DFT results

Experiment gives unstrained Cu2Se4SiZn (wurtz-stannite, Pmn21) a band gap of 2.2 eV (indirect, E parallel to c, extrapolated to 0 K). orthorhombic Cu₂Se₄SiZn (biaxial ε∥ = +1%, (010) plane) was studied in LDA, where its calculated band gap equals 0.5 eV. In experiments on CrTe3 (P21/c), the band gap is 0.9 eV (monolayer, film, approximate, MBE-grown). monoclinic CrTe₃ (P2₁/m) was studied in MS1, where its calculated band gap equals 0.0 eV. Within HSE06, Sn4H8N2S2 (C2/c) (+1% biaxial strain in the (001) plane) is found to have a calculated band gap of 2.6 eV. Within PBEsol, hexagonal AsAuC₂Zr₄ (P-6m2) is found to have a calculated band gap of 0.0 eV. HfFe2B2 (I4/mmm) (+1.5% biaxial strain in the (001) plane) was studied in mBEEF, where its calculated band gap equals 0.0 eV. Bi2GaS4I (C2/m) (on the lattice of Bi2InS4I) was studied in PBEsol, where its calculated band gap equals 1.1 eV. tetragonal IrMgSc₂ (P4/mmm) (+1% biaxial (110) strain at constant perpendicular cell length) was studied in HSE06, where its calculated band gap equals 0.0 eV. Within LDA, monoclinic ordered Bi₂S₀.₅Te₂.₅ (Cm) (+1.5% [010]/[001] shear strain) is found to have a calculated band gap of 0.4 eV. tetragonal CuPtZr₄ (I422) was studied in HSE06, where its calculated band gap equals 0.0 eV. In experiments on unstrained In2O3 (bixbyite), the band gap is 2.9 eV (direct, dipole-forbidden). orthorhombic In₂O₃ (Cmc2₁) (biaxial ε∥ = -1.5%, (001) plane) was studied in GW (G0W0@HSE06), where its calculated band gap equals 3.5 eV. Within LDA, tetragonal Al₂Co₂CuHfIr₂ (P-4m2) (biaxial ε∥ = +3%, (001) plane) is found to have a calculated band gap of 0.0 eV. Within HSE06, orthorhombic CeCu₂La₃O₈ (Amm2) (at 2 GPa) is found to have a calculated band gap of 0.0 eV.